Computed values

[HSE06 ΔSCF on r²SCAN+rVV10 geometries] bare, unpassivated (-111) surface of the monoclinic polymorph of HfO2, Cl atom (bonded to Hf of the surface) of the adsorbed product of the step TiCl3* → TiCl2* + Cl* (earlier: TiCl4 dissociates at its bond to Cl), adsorbate coverage of 0.76 per nm² (remark: its lab check passed, but had no case like this; the product may have lower forms): Cl 2p3/2 binding energy (referenced to the vacuum level of the adsorbate-free surface, calibrated to one measured line) = 203.35 eV